{"compound": "gas-phase dissociative electron attachment e⁻ + AlH(SMe) → Al(SMe) + H⁻", "method": "ωB97M-V//ωB97X-D3(BJ)", "remark": "not checked against measurements", "Eth (thermochemical, 0 K) [eV]": 0.89}
{"compound": "bare W(110)", "system": "reaction AlMe3 → AlMe2* + Me* (AlMe3 = trimethylaluminium) at a full inhibitor layer of butanethiol (bound by BuSH → C4H9* + S* + ½ H2; 2.7 per nm²), less one molecule per cell,, 1.48 nm² cell, gas at 10 Pa", "method": "transition-state theory on optB88-vdW//r2SCAN+rVV10", "remark": "not checked against measurements; from a constrained structure, not a true saddle; the product can fall back, so it assumes a further step that takes 1 s; with estimated vibrations", "log10 of the site-normalized net reaction rate in s⁻¹ at 150 °C, with competing channels neglected": 2.9, "log10 of the site-normalized net reaction rate in s⁻¹ at 250 °C, with competing channels neglected": 2.2, "log10 of the site-normalized net reaction rate in s⁻¹ at 350 °C, with competing channels neglected": -0.2}
{"compound": "amorphous ternary In-Si-O oxide, In:Si = 5:1 by atom count", "method": "r2SCAN meta-GGA", "remark": "a learned potential made the glass; not checked against measurements", "Si coordination number distribution, CN = 4 [%]": 100}
{"compound": "bare bixbyite-type In₂O₃(111)", "system": "reaction In* + Hacac(g) → In(acac)* + H* (on O) at a top In atom (originally bonded to 5 O), in-plane supercell area: 1.78 nm2", "method": "HSE06-D3(BJ)//r2SCAN+rVV10", "remark": "not checked against measurements; a state may be metastable", "ΔE_rxn for the ligand-uptake step [eV]": -2.15}
{"compound": "gallium arsenide (GaAs)", "system": "Mn replacing Ga (Mn_Ga), q = -1, S = 5/2, without phonon–carrier scattering, n_def = 1×10²⁰ cm⁻³", "method": "PBEsol (partly with r2SCAN force constants) + T-matrix and Boltzmann transport", "remark": "the same calculation in r2SCAN missed its lab check on dopants that give free carriers; the defect's scattering is probably a little low; leaves out scattering by the defect's spin or reorientation", "phonon thermal conductivity at room temperature with defect-induced force-constant changes but no mass difference [W/(m·K)]": 25.2}
{"compound": "Te-substituted anatase TiO₂ (1 Te on Ti sites per 16 formula units)", "system": "unstressed", "method": "HSE06 on r2SCAN+rVV10 geometries", "remark": "the same calculation in r2SCAN+rVV10 missed its lab check; these methods wrongly put other TiO2 phases below rutile", "total energy referenced to the rutile polymorph [meV per formula unit]": -66.0}
{"compound": "amorphous HfO₂ with 6.7 OH/nm²", "system": "reaction [C2H5O]* + MoO2Cl2 → Cl* + [C2H5O]MoO2Cl at a full inhibitor layer of ethanol (bound by EtOH + OH* → C2H5O* + H2O; 5.9 per nm²), surface cell area 1.19 nm², p = 10 Pa", "method": "transition-state theory on rev-vdW-DF2//r2SCAN+rVV10", "remark": "not checked against measurements; from a constrained structure, not a true saddle; in the adsorbed product the ligand only bridges to the surface; one patch of a glass that a learned potential made; the constraint may raise the top; with estimated vibrations", "log10 of the backward rate constant (s⁻¹) at 400 °C": 11.9}
{"compound": "indium gallium oxide (amorphous, 1 In per 1 Ga)", "system": "O atom (bonded to 1 In and 2 Ga at 1.81 to 2.12 Å), undefected host, quenched structure no. 3", "method": "r2SCAN meta-GGA", "remark": "such values missed their lab check; a learned potential made the glass", "¹⁷O NMR quadrupolar coupling parameter C_Q [MHz]": 4.82, "η (EFG)": 0.30}
{"compound": "TS of the addition reaction WO₂Cl₂(g) + SiH₄(g) → WO(SiH₃)(OH)Cl₂(g)", "system": "singlet PES", "method": "ωB97X-D3(BJ)", "imaginary frequency ν‡ (absolute value) [cm^-1]": 1434, "additional inter-reactant W–H bond distance [Å]": 1.87, "order of the additional tungsten-hydrogen bond between the two reacting species from Mayer analysis": 0.23, "net Hirshfeld charge on the first reactant moiety [e]": -0.13}
{"compound": "cubic zinc-blende GaN with 8.33% of the cations substituted by Y", "system": "fully relaxed, single Ga₄₄Y₄N₄₈ SQS", "method": "HSE06 on r2SCAN+rVV10 geometries", "remark": "not checked against measurements", "total energy relative to the wurtzite structure [meV per formula unit]": 31.7}
{"compound": "thermal ALD of RuSi using RuF₅ followed by SiH₄ and then H₂ on Ru/Si-terminated CsCl-type RuSi(110)", "system": "doses: 10 Pa for 2 s then 100 Pa for 10 s then 100 Pa for 10 s, with 5 s purges", "method": "a mean-field microkinetic model on optB88-vdW//rev-vdW-DF2 (worse than guessing on published processes)", "remark": "this model missed its lab check; some by-products' volatility is assumed; saturation is unsure, as dense layers rebuild the surface; self-limited growth, off the film's composition", "net Ru growth per cycle at 100 °C [atoms/nm²]": 2.7, "net Si growth per cycle at 100 °C [atoms/nm²]": 4.0}
{"compound": "oxidation by aqueous peracetic acid (PAA) of the Ge–Ge bond in germanium modeled as a GeH(GeH₃)(OH)–GeH₃ cluster", "system": "extra explicit H2O: 3, etchant: 1 mol/L, reaction type: multistep oxidation", "method": "ωB97M-V/SMD//B3LYP-D4", "remark": "this method missed its lab check; the change with temperature is unreliable; probably too high, as this functional overestimates saddles with a long O-O bond; ωB97M-V's barriers for Ge and SiGe are far above those from measured etch rates", "largest free energy barrier at 80 °C measured from the reactants or any preceding minimum [kJ mol⁻¹]": 116.1, "log10(k_Eyring/s⁻¹) per bond at 80 °C with 1 mol/L etchant": -4.3}